Computed values

Q: What does r2SCAN+rVV10 give for 2H-AgNiO2 in P63/mmc?
A: The density is 7.37 g/cm^3, the formation energy ΔE_cp relative to the most competing phases is -57 meV/atom, the E_coh is 4.29 eV per atom and the Fermi-level density of states is 0.38 per eV per atom.

Q: What does r2SCAN+rVV10 give for tetragonal strontium bismuth oxide (SrBi2O4) in P4/mmm, no. 123?
A: The volume per atom is 20.8 Å³ per atom.

Task: estimate the DFT-PBE result for tetragonal lanthanum tantalum oxide (LaTa2O6) in P4/mmm, no. 123.
Answer: ΔE_f -3.02 eV per atom

Q: What does DFT-r2SCAN give for tetragonal manganese cobalt tin nitride (Mn2CoSnN) in P4/mmm, no. 123?
A: The largest site-resolved magnetic moment is 3.13 Bohr magnetons, the saturation magnetisation μ_0M_s is 0.25 T, the absolute spin polarisation at the Fermi level is 28 % and the energy advantage of parallel spin alignment over the best alternative arrangement is -76.5 meV per magnetic atom.